According to r2SCAN on HSE06 geometries, Pd on Sn's site in rutile SnO2 [P42/mnm] (charge -1, spin 1/2, about C2h symmetry) has a net spin on all the O atoms of 0.34 electrons, a net spin on all the Pd atoms of 0.64 electrons and a net spin on all the Sn atoms of 0.02 electrons.